First-principles data

[r2SCAN on r2SCAN+rVV10 geometries] monoclinic HfO₂(001) after amination, with bridge-bonded NH₂ at 3.8 nm⁻² and bridge-bonded OH at 3.8 nm⁻², Mo atom (bonded to 2 O and 2 Cl, and to O of the surface) of intact adsorbed MoO2Cl2, adsorption density 0.95 nm⁻² (remark: the surface is metastable, as it has a lower form): Bader charge on Mo in the ground state = 2.55 e
[r2SCAN on r2SCAN+rVV10 geometries] bare Mo(110), surface Mo atom (bonded to 10 Mo, and to 2 C of the adsorbate; 0.1 Å above the adsorbate-free surface's top heavy atom; one of 2 alike) beside intact adsorbed Ru(EtCp)2, coverage 0.89 per nm² (remark: partly dissociated, with a bond stretched by over 18%): Bader charge on Mo in the ground state = 0.19 e, Bader charge of Mo with the core hole (hole charge included) = -0.27 e, spread of the Mo 3d5/2 initial-state shifts across like atoms (highest minus lowest) = 0.13 eV
[r2SCAN on r2SCAN+rVV10 geometries] OH-terminated MgO(111) with a bridging OH density of 13.1 nm⁻², Mo atom (bonded to 2 O and 2 Cl, and to O of the surface) of intact adsorbed MoO2Cl2, adsorption density 1.09 nm⁻² (remark: a bond of the surface opens; less sure, as electrons probably drifted into a level that the hole pulls down): Bader charge of Mo with the core hole (hole charge included) = 2.18 e, Bader electrons gained by the adsorbate upon core-hole creation (overestimates the charge transfer) = 0.55
[r2SCAN on r2SCAN+rVV10 geometries] partially F-terminated AlN(0001) (three F to every four top Al atoms), Mo atom (bonded to 2 O and 2 Cl, and to F of the surface) of intact adsorbed MoO2Cl2, adsorption density 1.00 nm⁻² (remark: the slab has an unscreened polarization field; a bond of the surface opens): Bader charge on Mo in the ground state = 2.55 e
[r²SCAN] an extra Mo atom in amorphous TeO2, charge +6, mean over cells' lowest sites (remark: a learned potential made the glass): Mo Bader charge = 2.83 e, M_tot = 0.0 μB
[r²SCAN] molybdenum interstitial in amorphous Hf₂Si₂O₅N₂, q = +3, ensemble mean over amorphous models, lowest-energy site in each (remark: a learned potential made the glass): Mo Bader charge = 1.83 e, M_tot = 3 μB
[r²SCAN] ZrC in Fm-3m, Mo migration by the vacancy mechanism, on Zr's site, paired with a vacancy of Zr: Q_B(Mo, TS) from Bader charge analysis = 1.44 e, magnetic moment of Mo at the transition state = 0 μB, saddle-point relaxation volume = 5.9 Å3, d_min(Mo-C) at the TS = 1.93 Å
[r2SCAN on r2SCAN+rVV10 geometries] clean Rh(111), Mo atom (bonded to 5 Cl, and to 3 Rh of the surface) of intact adsorbed MoCl5, adsorption density 1.01 nm⁻² (remark: includes a rearrangement of the slab): Bader charge on Mo in the ground state = 1.58 e, Bader charge of Mo with the core hole (hole charge included) = 1.13 e, ground-state spin moment on the molybdenum atom = 1.15 μB, spin moment on the molybdenum atom in the core-hole final state = 0.07 μB, Bader electrons gained by the adsorbate upon core-hole creation (overestimates the charge transfer) = 1.24
[r2SCAN on r2SCAN+rVV10 geometries] bare θ-TaN(0001), ending in Ta, Mo atom (in ClMo; bonded to Cl, and to 3 Ta of the surface) of reacted MoO2Cl2 (split into ClMo (on Ta), 2 × O (on Ta) and Cl (on Ta)), coverage 1.12 per nm² (remark: the surface is metastable, as it has a lower form; other products may be lower): Bader charge on Mo in the ground state = -0.03 e, Bader charge of Mo with the core hole (hole charge included) = -0.29 e, Bader electrons gained by the adsorbate upon core-hole creation (overestimates the charge transfer) = 1.21
[r2SCAN on r2SCAN+rVV10 geometries] bare wurtzite ZnO(101̄0) surface, Mo atom (in ClMoO2; bonded to 2 O and Cl, and to 2 O of the surface) of reacted MoO2Cl2 (split into ClMoO2 (on O and Zn) and Cl (on Zn)), adsorption density 0.75 nm⁻² (remark: other products may be lower; less sure, as electrons probably drifted into a level that the hole pulls down): Bader charge of Mo with the core hole (hole charge included) = 2.33 e, Bader electrons gained by the adsorbate upon core-hole creation (overestimates the charge transfer) = 0.71